We ran r²SCAN on r²SCAN+rVV10 geometries on a surface W atom (bonded to 10 W, and to Cl of the adsorbate; level with the adsorbate-free surface's top heavy atom; one of 9 alike) beside reacted MoCl5 (split into Cl2Mo (on W) and 3 × Cl (on W)) on clean W(110) (coverage 0.88 per nm²) (remark: other products may be lower) and found that its ground-state QTAIM charge of W is 0.12 e, its Bader charge on core-ionised W, counting the hole's positive charge is -0.44 e and its peak-to-peak variation of the initial-state tungsten 4f7/2 shift among like atoms is 0.09 eV.

We ran r2SCAN on Cl incorporated on the Se sublattice (Cl_Se) in 2H-tungsten diselenide (2H polytype, at the measured lattice, charge +1, atom: W with 1 Cl at 2.47 Å and 5 Se at 2.51 to 2.53 Å, 2.5 Å from the defect) and found that its W Bader charge q (ground state) is 1.11 e and its shift in the QTAIM atomic charge of W from its value in the defect-free crystal is 0.03 e.